{"compound": "parallel bilayer of WSi2N4 in AbBcBbA AbBcBbA stacking", "system": "8 GPa out-of-plane compression, bottom-to-top site notation, anions capitalized", "method": "HSE06-D3(BJ) on r²SCAN+rVV10 geometries", "remark": "not checked against measurements; sensitive to the layer spacing, which this method didn't relax", "energy (enthalpy) relative to AbBcBbA BcCaCcB stacking [meV per unit cell]": 252.23}